Computed values

Hf3Si3N8 (P-6) was studied in PET-OMAD-S (machine-learned potential), where its lowest optical phonon frequency at Γ (imaginary shown as negative) equals -30.08 cm⁻¹. InGa3Al2N6 (Cm) was studied in PET-OMat-S (machine-learned potential) (remark: without LO-TO splitting), where its highest-frequency Γ mode without LO–TO splitting equals 722 cm⁻¹. Within revPBE, ScSnSe2I (I-4m2) ([001] axis strained uniaxially by +1%) is found to have an elastic strain energy of 0.537 meV atom⁻¹ and a σ_uniaxial (tensile > 0) of 0.497 GPa. rhombohedral LaAlO3 (R-3c) (+3% (11-20) biaxial strain) was studied in LDA, where its directionally averaged hole effective mass (harmonic mean) equals 1.318 m0, its elastic strain energy equals 22.35 meV atom⁻¹ and its ⟨σ∥⟩ (tension positive) equals 11.56 GPa. Y2InN3 (I4/mmm) was studied in RPBE, where its theoretical Eg equals 0.86 eV. Within LDA, MnPt5Ni6 (P4/mmm) is found to have a theoretical Eg of 0.00 eV. Within PBEsol, Zn2SnGeO6 (R3) is found to have a lowest optical phonon frequency at Γ (imaginary shown as negative) of 113.9 cm⁻¹. Within PBEsol, HfNiGeSi (Pmn21) is found to have a mean atomic volume of 14.7 A^3/atom. Within PBE, an atomically thin sheet of SnPt3S2Se6 (-1.6% uniaxial strain along the shortest lattice vector) is found to have a lattice parameter along the a axis of 3.668 Å, a lattice constant b of 12.93 Å, an average nearest-neighbour interatomic distance of 2.488 Å, a thickness t measured between outermost atomic centres of 3.119 Å, a shortest Se–neighbor distance in the first coordination shell of 2.521 Å and a longest Se–X distance (X = first-shell neighbor) of 2.729 Å. Within PW91, YCd2 (P6/mmm) (+3% (11-20) biaxial strain) is found to have an electronic DOS in a window of about ±0.2 eV centered on the Fermi energy of 0.781 states/eV per atom and an average Fermi velocity of 4.952 10⁵ m/s. Within WC, Zn2ScAl3O8 (R-3m) is found to have a theoretical Eg^dir of 3.652 eV. W2SSe3 (P-3m1) (P-3m1 order with 5% unlike pairs) was studied in PET-OMat-S (machine-learned potential) (remark: doubtful: it includes the strain energy of another functional's geometry), where its relative energy taking the P-3m1 atomic ordering with 20% unlike-species pairs as zero equals 0.704 meV atom⁻¹.